Formula, Symmetry, Case, Method, Result
orthorhombic HfGeO4, "Cmmm, no. 65", "neutral O monovacancy (next to 1 Ge and 2 Hf), 24-site supercell, all Δμ = 0 relative to the elemental phases", PBEsol, ΔE_f 5.20 eV
(100) monoclinic Pb3SnSe2Te2 surface, "C2/m, no. 12", 14.4 Å thick layer, PBE, electron affinity 3.59 eV
Co3Ni3Sn4TeS3, Cm, -, LDA, density of states within about 0.4 eV of the Fermi energy 0.663 states/eV per atom
tetragonal PbBi2La, "P4/mmm, no. 123", -, r2SCAN, E_f -0.61 eV per atom